Computed values

Formula & Case & Functional & Remark & Bader charge of the attacked Te [e] & Bader charge of the leaving O [e] & Bader charge of the molecule's O [e] & Bader charge of the transferred H [e] \\
\hline
amorphous-phase TeO$_2$ & reaction Te-O + H2O → Te-OH + H-O of one molecule with one Te-O bond, reaction product at one 2.11 Å bond chosen for a low-energy saddle point, where the attacked Te had 4 O neighbours and the leaving O had 2 Te, its other bond lying at 125° to this one & r2SCAN+rVV10 & a learned potential made the glass; other bonds change too & 2.32 & -1.25 & -1.27 & 0.66 \\